Computed values

Compound, System, Functional, Remark, Result
Ga2O3 with an amorphous structure, "O atom (bonded to 3 Ga; 2.68 Å from the defect) at an O vacancy (charge +2; the missing O was bonded to 3 Ga; nearest metals Ga at 1.9 Å, Ga at 2.1 Å, Ga at 2.4 Å, Ga at 3.5 Å and Ga at 3.5 Å)", HSE06 on r2SCAN geometries, such values missed their lab check; a learned potential made the glass, C_Q(¹⁷O) 6.15 MHz
the reaction cyclo[C(CCH2)CCHCHCH]* → cyclo[CCCHCHCH]* + CH2C* on Co/Si-terminated CoSi2(110), -, harmonic transition-state theory on r2SCAN+rVV10//rev-vdW-DF2, "the same calculation in rev-vdW-DF2 missed its lab check on barriers; the surface itself rearranges; the barrier may be too low, as DFT didn't follow the whole path", "log10 of the reverse rate constant in s⁻¹ at 300 °C, per site at unit coverages 2.2"
Zr substituting for Ni at the Σ5 (310)[001] symmetric tilt grain boundary in CsCl-type NiAl, "1 Zr atom per 0.52 nm² of GB, loaded normal to the GB at 0 K, lateral dimensions fixed, 112-site bicrystal, minimum width 5.7 Å, GB spacing 13 Å, strain relative to the clean bicrystal length, tension positive", DFT-PBEsol, not fully relaxed, axial stress at an applied strain of 18% 12.6 GPa; axial stress at an applied strain of 27% 12.7 GPa
O vacancy with added N near the amorphous SiO2/amorphous InGaZnO4 interface, "d_int = 6.4 Å (in a-InGaZnO4, from interface #1)", hybrid DFT (HSE06), one site in one model; shallow levels aren't counted; the defect moves or rebonds away from this site; includes a wider rearrangement of the stack; a more oxidized form may be more stable, stable charge state at the VBM of amorphous InGaZnO4 5 e
amorphous indium-zinc oxide (5:1 In:Zn), "O atom (neighbours Zn at 1.96 Å (which has 4 O), In at 2.11 Å (5 O), In at 2.19 Å (6 O), In at 2.22 Å (6 O)), non-defective cell, melt-quench realization 3", DFT (r2SCAN), not checked against measurements; a learned potential made the glass, "ΔE_B(O 1s, initial state) with respect to the pristine-film O average 0.01 eV"
Sb6 adsorbed on clean wurtzite ZnO(10-10), no reaction with the surface, HSE06+D3(BJ)//r2SCAN+rVV10, "the same calculation in r2SCAN+rVV10 missed its lab check; a larger cell may hold a lower, longer shape; the flat form isn't level", "heaped or upright form energy, taken relative to the flat-lying form 0.01 eV"
gaseous ZrCl2Br2, name: dibromodichlorozirconium, binary-encounter-Bethe (BEB) theory on G0W0 levels//ωB97X-D3(BJ), not checked against measurements, total electron-impact ionization cross section at 12 eV 0.262 Å²; total electron-impact ionization cross section at 15 eV 3.21 Å²; total electron-impact ionization cross section at 20 eV 8.23 Å²; total electron-impact ionization cross section at 30 eV 14.3 Å²; total electron-impact ionization cross section at 50 eV 18.5 Å²; total electron-impact ionization cross section at 70 eV 19.0 Å²
monoclinic hafnium oxide, "Ti substituting for Hf adjacent to Li at an interstitial site, net magnetization 1 μB (q = 0), 2 μB (q = -1)", r2SCAN + one-dimensional multiphonon theory with HSE06 coupling, "from an extrapolated curve; near or past the s-wave limit, so it only shows fast capture; such values missed their lab check badly, and real capture can be far faster", "electron-capture cross section of the 0 charge state at 300 K, direct multiphonon process 2.8e-14 cm²"